ωB97X-D3(BJ) predicts that the bimolecular oxidative-addition reaction between CoCl2(g) and SiH2Cl2(g) producing Co(SiH2Cl)Cl3(g) has a Hirshfeld partial charge on the Co atom of the first reactant of 0.44 e, a r(Si-Cl) for the reacting bond of reactant 2 of 2.04 angstrom, a Mayer bond order (MBO) of the reactive Si–Cl bond in the second reactant of 1.18 and a Hirshfeld charge of the silicon atom in the second reactant of 0.35 e. r2SCAN with HSE06 band edges predicts that a vanadium substitutional on Li in ferroelectric lithium niobate [R3c] (remark: such peaks were too low in GaN; this method missed its lab check on levels) has a luminescence peak if a centre of charge +4 captures an electron radiatively of 1.65 eV. rev-vdW-DF2 predicts that a lone germanium adatom on bare cubic-phase TaN(100) with a distorted structure (remark: a soft, vacancy-free slab, unlike the real crystal) has a nearest N neighbor distance at the minimum-energy binding site of 2.03 angstrom, a z_ad − z_top(clean) at the lowest-energy site of 1.48 angstrom, a Bader charge q in the most favorable site of -0.15 e and an absolute Hirshfeld spin moment of the adatom at its most stable site of 0.00 Bohr magnetons. PBEsol ΔSCF on r2SCAN geometries gives the Hf-Mg pair (Hf_Al–Mg_Al) in sapphire (alumina) (charge 0, atom: Mg with 6 O at 1.90 to 2.14 Å, part of the defect) (remark: such values missed their lab check, which had only other elements; the frozen core may make Mg's shifts 10 to 20% too large) a ΔE_B(Mg 2p) relative to Mg_Al (q = -1) of 0.56 eV. HSE06 predicts that Al on Sc's site next to F on O's site in cubic Sc2O3 [Ia-3] (in its lowest form at each charge) (remark: not checked against measurements) has a min eig(P_ij), elastic dipole tensor, q = +1, E_F − E_VBM = 0 (positive for expansion) of -10.4 eV, an intermediate principal value of the force dipole tensor (elastic dipole, positive for dilation of the crystal) in the +1 charge state, E_F at the valence band top of -6.7 eV and a largest principal elastic dipole component, q = +1, Fermi level referenced to and set at the VBM (positive sign for lattice dilation) of -5.2 eV. r2SCAN+rVV10 on r2SCAN geometries predicts that a single Ti impurity in porous organosilicate glass (SiCOH) with methyl groups numbering two-thirds of the Si atoms (charge 0, mean over cells' lowest sites) (remark: not checked against measurements; the glass is a bond-switching model) has a solution energy relative to bulk Ti of 2.03 eV and a solution energy relative to an isolated Ti atom of -2.84 eV. r2SCAN+rVV10 gives the band of the rock of CH3 bonded to N (mixed with the antisymmetric deformation of CH3 bonded to N; the highest in wavenumber of 3 such; 3 modes per cell) at the reacting site after the step Mg-O-H* + Hf(NMe2)4 → Mg-O-Hf(NMe2)3* + HNMe2 (earlier: MgCp2 binds at O-H and loses Cp as CpH, then H2O replaces the grafted group's Cp with OH, releasing CpH) on α-cristobalite SiO2(101) surface with 4.9 single silanol groups per nm² (1.6 nm² cell) (remark: the product may have lower forms) an assigned motion's contribution to the vibrational band of 68 %. r2SCAN with a full core hole gives an O atom (neighbours Ga at 1.90 Å (which has 4 O), Ga at 1.94 Å (4 O), Ga at 2.03 Å (6 O), In at 2.38 Å (6 O); 3.9 Å from the defect) at an O vacancy (charge +2; the missing O was bonded to 3 Ga; nearest metals Ga at 2.2 Å, Ga at 2.2 Å, Ga at 2.8 Å, Ga at 2.9 Å and Ga at 3.5 Å) in amorphous In-Ga oxide (In:Ga = 1:1) (1 eV broadening, energy scale calibrated to ZnO's measured peak) (remark: not checked against measurements; a learned potential made the glass) a σ_peak (O K-edge absorption, 1st of 2 peaks) of 1.46 Mb and a cross section at the 2nd of 2 maxima in the O K-edge NEXAFS of 0.93 Mb.